Simulation summary

At the r²SCAN level, Zr$_{6}$WPt (I4/mmm, #139) (-0.8% uniaxial strain along [110]) shows an average strain perpendicular to the loading direction of 0.267 %.
According to r²SCAN, BaMgZnGa$_{2}$ (I-4m2, #119) (+1% uniaxial strain along [110]) has an average strain perpendicular to the loading direction of -0.251 %.
At the r²SCAN level, RuRh$_{2}$Pt (I-4m2, #119) (+1% uniaxial strain along [001]) shows an average strain perpendicular to the loading direction of -0.303 %.
At the r2SCAN+D3(BJ) level, ZrTiSnS$_{6}$ (P3m1, #156) (+2% uniaxial strain along [11-20]) shows an average strain perpendicular to the loading direction of -0.399 %.
At the r²SCAN level, In2SnPb (I-4m2) (+2% uniaxial strain along [010]) shows an average strain perpendicular to the loading direction of -0.849 %.
According to HSE, Pt$_{2}$SSe (P-4m2, #115) (-2% uniaxial strain along [110]) has an average strain perpendicular to the loading direction of 0.836 %.
At the r²SCAN level, YZrIr$_{2}$Al (I-4m2, #119) (+2.4% uniaxial strain along [001]) shows an average strain perpendicular to the loading direction of -0.954 %.
At the rev-vdW-DF2 level, Sb$_{2}$Se$_{2}$Te (R-3m, #166) (-1% uniaxial strain along [0001]) shows an average strain perpendicular to the loading direction of 0.245 %.
According to HSE, Cs$_{2}$ZrCl$_{6}$ (cesium zirconium chloride) (P-3m1, #164) (+1.5% uniaxial strain along [1-100]) has an average strain perpendicular to the loading direction of -0.343 %.
According to r²SCAN, B2AsSb (R3m) (-1.5% uniaxial strain along [1-100]) has an average strain perpendicular to the loading direction of 0.218 %.
According to r²SCAN, Sc$_{2}$Co$_{3}$Ga (R-3m, #166) (+1% uniaxial strain along [1-100]) has an average strain perpendicular to the loading direction of -0.284 %.
According to r2SCAN+D3(BJ), TaWS$_{3}$Te (P3m1, #156) (+3% uniaxial strain along [1-100]) has an average strain perpendicular to the loading direction of -0.522 %.